DFT results

- isolated Zn adatom at the A-type step (square microfacet) of Ag(111): r2SCAN+rVV10 (remark: this method missed its lab check on barriers) Ea for hopping on the upper terrace 0.069 eV, hop barrier for an adatom attached at the step's foot, moving along the step 0.308 eV, excess energy of the hop-down transition state over the terrace-hop transition state 0.115 eV, energy barrier for an adatom at the upper step edge to descend by exchange with a step-edge atom 0.209 eV, Ehrlich-Schwoebel (ES) barrier, exchange mechanism, as descent saddle minus terrace saddle 0.142 eV